alpha-As2Te3 (C2/m), S substituting for As (3-fold site), 1 in 12 by LAK (remark: doubtful: it includes the strain energy of another functional's geometry) -> substitution energy 0.8 eV